Within rev-vdW-DF2, the band of the bend of OH bonded to Hf and Si (mixed with the Si-O stretch of OH bonded to Si; one mode per cell) at the reacting site before the step O-Hf(OMe)3* + H2S → O-Hf(OMe)2(SH)* + MeOH (earlier: Hf(OMe)4 monomer binds at O-H and loses OMe as MeOH) on α-cristobalite SiO2(101) surface with 4.9 single silanol groups per nm² (A_cell = 1.6 nm²) (remark: such values missed their lab check in r2SCAN+rVV10) is found to have a harmonic frequency of 940 cm⁻¹.